Computed values

DFT-r2SCAN gives ordered GaSb0.5As0.5 (#31) an E − E(P3m1 ordering) of -10.42 meV per atom.

M06-SX gives Nb3TiSi2Sn2 (P-3m1) (P-3m1 order with 20% unlike pairs) (remark: doubtful: it includes the strain energy of another functional's geometry) an E − E(P3m1 ordering) of -0.504 meV per atom.

MS0 gives the zirconium niobium aluminum carbide Zr3NbAl2C2 (#164) (P-3m1 ordering, 0% unlike pairs) (remark: doubtful: it includes the strain energy of another functional's geometry) an E − E(P3m1 ordering) of 8.780 meV per atom.

DFT-HSE06 gives ScHf3C2Te2 (#164) (P-3m1 ordering, 0% unlike pairs) (remark: doubtful: it includes the strain energy of another functional's geometry) an E − E(P3m1 ordering) of 0.897 meV per atom.